Simulation summary

We ran DFT (r2SCAN) on BaPt(CN)₄·4H₂O (space group No. 15) and found that its r2SCAN band gap without spin-orbit coupling is 1.39 eV.

When F₆Li₂Pt (space group No. 136) is calculated with DFT (r2SCAN), the r2SCAN band gap without spin-orbit coupling is 3.09 eV.

When NaAgC5O5·2H2O (space group Pbcm) is calculated with DFT (r2SCAN), the r2SCAN band gap without spin-orbit coupling is 1.70 eV.

When Mo₂Se₆W (space group No. 156) is calculated with DFT (r2SCAN), the r2SCAN band gap without spin-orbit coupling is 1.10 eV.

We ran DFT (r2SCAN) on In₂O₇Te₂ (space group No. 15) and found that its r2SCAN band gap without spin-orbit coupling is 3.13 eV.

When Cd₃Cs₄F₁₀ (space group No. 139) is calculated with DFT (r2SCAN), the r2SCAN band gap without spin-orbit coupling is 4.37 eV.

When C13H11Cl2N (space group P-1) is calculated with DFT (r2SCAN), the r2SCAN band gap without spin-orbit coupling is 3.14 eV.

When C₈H₈Cl₂N₄Pd (space group No. 2) is calculated with DFT (r2SCAN), the r2SCAN band gap without spin-orbit coupling is 2.42 eV.

We ran DFT (r2SCAN) on C12H16N2O4S2 (space group P21) and found that its r2SCAN band gap without spin-orbit coupling is 2.77 eV.

We ran DFT (r2SCAN) on GaSe₂Te (space group No. 1) and found that its r2SCAN band gap without spin-orbit coupling is 0.90 eV.

We ran DFT (r2SCAN) on C₁₅H₁₂N₆OPbS₂ (space group No. 2) and found that its r2SCAN band gap without spin-orbit coupling is 2.43 eV.

We ran DFT (r2SCAN) on Mo₃S₈W (space group No. 187) and found that its r2SCAN band gap without spin-orbit coupling is 1.02 eV.